1. ordered CuAlTe0.25S1.75 in Pm: SCAN atomic volume 19.5 A^3/atom
2. Ni4 Ta3 W2 in R-3m: DFT (r2SCAN) G 126 GPa, modulus of elasticity 325 GPa
3. Gd2HfO5 in Pnma: DFT (r2SCAN) G 64 GPa, modulus of elasticity 164 GPa
4. M'-yttrium orthotantalate in P2/c, neutral O vacancy (V_{O}): hybrid DFT (HSE06) total magnetic moment change ΔM upon vacancy formation 0.00 Bohr magnetons
5. H1 O4 Se1 Y3 in R-3m: optB86b-vdW magnetic moment 0.00 Bohr magnetons per atom
6. Be3 Hg1 Te4 in P-43m: r2SCAN+rVV10 magnetic moment 0.00 Bohr magnetons per atom
7. Be1 P2 Si1 in Pna21: r2SCAN+rVV10 formation energy -0.44 eV atom⁻¹
8. Al2 Li1 N1 O2 in Cmc21: r2SCAN+rVV10 atomic volume 10.1 A^3/atom
9. ordered GeTe0.4S1.6 in I-4: DFT (r2SCAN) G 14 GPa, modulus of elasticity 34 GPa
10. Mo1 V1 in Pm-3m, (310)-oriented surface: DFT (r2SCAN) surface energy 3.21 J/m²
11. Ge1 Rh1 S3 Se1 Tl1 in R-3: hybrid DFT (HSE06) theoretical energy band gap 1.53 eV
12. Ba1 Bi3 Na2 O13 Tc1 in P-3: hybrid DFT (HSE06) theoretical min. direct gap 2.79 eV, theoretical band gap with SOC 2.77 eV
13. ordered Cs0.25Li0.75Pt2Al4 in R-3m: DFT (r2SCAN) formation energy -0.89 eV atom⁻¹
14. Cu12 Ge6 Pb1 Se24 Zn5 in C2: hybrid DFT (HSE06) theoretical energy band gap 0.97 eV
15. ordered MgW0.5Mo0.5N2 in Pmmn, (001)-oriented surface: DFT (r2SCAN) surface energy 2.52 J/m²
16. Ba1 Hg1 in Pm-3m, (211)-oriented surface: DFT (r2SCAN) surface energy 0.50 J/m²
17. K2Si2O5 (dipotassium disilicate) in Pccn: DFT (r2SCAN) magnetic moment 0.00 Bohr magnetons per atom
18. ZnInGaSnN4 in P-421m: DFT (r2SCAN) theoretical min. direct gap 0.51 eV
19. ScBO3 in C2/c, (33-1) surface: DFT (r2SCAN) surface energy 0.84 J/m²
20. ordered Cd0.75Zn0.25Te in Pmn21: r2SCAN+rVV10 magnetic moment 0.00 Bohr magnetons per atom
21. FeNiSi2 in P21: DFT (r2SCAN) formation energy -0.39 eV atom⁻¹
22. B5 O10 Tl1 Zn1 in Ibam: DFT (r2SCAN) G 47 GPa, modulus of elasticity 125 GPa
23. GeAs (germanium monoarsenide) in R-3: DFT (r2SCAN) atomic volume 37.7 A^3/atom
24. Al1 Mg13 Se7 Te7 in R3: HSEsol theoretical energy band gap 0.00 eV
25. B1 In1 La3 in Pm-3m, compare: mixture: BEEF-vdW against the same mixture relaxed again reaction energy for formation from competing phases with the BEEF-vdW functional 197 meV/atom
26. Au6 Cu18 In1 Te1 in Amm2: DFT (r2SCAN) atomic volume 14.3 A^3/atom
27. Hf2 N4 Sc3 in C2/m, (101)-oriented surface: DFT (r2SCAN) surface energy 1.66 J/m²
28. Co8 Ge8 Li3 Ti3 V5 in R3m, (10-11)-oriented surface, spin-restricted: DFT (r2SCAN) surface energy 1.98 J/m²
29. Sr2SnSe3 in P-3m1: DFT (r2SCAN) magnetic moment 0.00 Bohr magnetons per atom
30. CuAs2O4 (copper(II) metaarsenite) in P42/mbc, (110)-oriented surface: r2SCAN+U+rVV10 surface energy 0.29 J/m²
31. Pt14 Te13 in R3: r2SCAN+rVV10 magnetic moment 0.00 Bohr magnetons per atom
32. Pt8 V1 in I4/mmm: DFT (r2SCAN) ρ_calc 19.85 g/cm3, energy relative to competing phases -31 meV/atom, crystal binding energy relative to isolated atoms 5.86 eV atom⁻¹, density of states at the Fermi energy 1.06 per eV per atom